Simulation summary

compound & symmetry & system & theory & remark & result \\
\hline
Cu3Sc3SeS5 & P31m & - & GGA-PBEsol & - & elastic constant C44 -1.82 GPa \\
Zn2Ti3Si & P4/mmm & - & r²SCAN & - & volume 14.8 Å³ per atom \\
InCuLa & P63/mmc & - & r²SCAN & doubtful: it relaxed to a cell whose proportions differ from the given one's by over 8% & resistivity times mean free path, ρλ (in the basal plane) 20.10 10⁻¹⁶ Ω m²; resistivity times mean free path, ρλ (along c) 8.391 10⁻¹⁶ Ω m²; Poisson's ratio (Hill average) 0.328; longitudinal speed of sound in a polycrystal 3.552 km/s; transverse speed of sound in a polycrystal 1.797 km/s; elastic Debye temperature 205.8 K \\
IrLiTe2 & R-3m & - & MACE-MPA-0 (machine-learned potential) & - & bulk modulus 44 GPa \\
Ca2AuO2Br & R-3m & - & BLYP & - & lowest optical phonon at the zone centre (negative if imaginary) 63.24 cm⁻¹ \\
ZnAsSe2S & P-1 & - & DFT-LDA & - & calculated band gap 0.81 eV \\
Ba4TeO3 & Pm-3m & - & r²SCAN & doubtful: two programs disagree under PBEsol & calculated band gap 2.02 eV \\
Cd2SnCs2Te4 & C2/m & - & HSE & - & mean electron mass 0.34 electron masses \\
TiLiTe2 & P-3m1 & - & GGA-PBEsol & - & lowest optical phonon at the zone centre (negative if imaginary) 107.5 cm⁻¹ \\
InBa2O4 & I4/mmm & - & HSE & - & volume 16.8 Å³ per atom \\
CuPtBa & P-6m2 & - & GGA-PBEsol & - & resistivity times mean free path, ρλ (in the basal plane) 14.52 10⁻¹⁶ Ω m²; resistivity times mean free path, ρλ (along c) 50.24 10⁻¹⁶ Ω m² \\
Ga4SrBa3Si4 & P-6m2 & ε_[0001] = -1.5%, uniaxial & MS-PBEl & - & volume 26.0 Å³ per atom \\
Ti2CN & P-3m1 & - & GGA-PBEsol & - & volume 9.6 Å³ per atom \\
RhW & Pmma & - & r²SCAN & - & volume 14.6 Å³ per atom \\
Mg2ScWO6 & C2/m & - & HSE & - & energy of formation -2.60 eV per atom \\
BaCsP & P4/nmm & - & GGA-PBEsol & - & mean electron mass 0.31 electron masses \\
CaSrNI & R-3m & - & HSE & - & energy of formation -1.20 eV per atom \\
Al2Ga2N3As & Cmm2 & at the lattice parameters of Ga2Al2N3P & PET-OMat-S (machine-learned potential) & without LO-TO splitting & top optical phonon 591 cm⁻¹ \\
HgPb2SeTe2 & P1 & - & r2SCAN+rVV10 & doubtful: it includes the strain energy of another functional's geometry & energy of formation -0.37 eV per atom \\
BiYRa2O6 & C2/m & - & v2-sregTM & - & mean electron mass 0.40 electron masses \\
RbNaZnO2 & C2/c & - & optB88-vdW & doubtful: it includes the strain energy of another functional's geometry & energy of formation -1.59 eV per atom \\
AlZr2C MAX phase & - & - & GGA-PBEsol & - & resistivity from phonons at 300 K (in the basal plane) 14.40 μΩ cm; resistivity from phonons at 300 K (along c) 61.16 μΩ cm; electron-phonon coupling constant λ 0.241; electrons' mean free path at 300 K 10.20 nm \\
Ti4HfSc & P-6 & - & HSE & - & density of states within about 0.4 eV of the Fermi level 0.619 states/eV per atom; shear modulus (Hill average) 61.58 GPa; Young's modulus (Hill average) 154.8 GPa; highest zone-centre vibration of the computed cell 275.0 cm⁻¹; Poisson's ratio (Hill average) 0.256; longitudinal speed of sound in a polycrystal 5.606 km/s \\
RuNbTa & Fmmm & - & r²SCAN & - & energy of formation -0.11 eV per atom \\